| compound | space group | system | theory | calculated E$_{gap}$ [eV] |
|---|---|---|---|---|
| SiN2 | Pa-3 | -2.4% biaxial strain in the (001) plane | DD-PBE0 | 7.22 |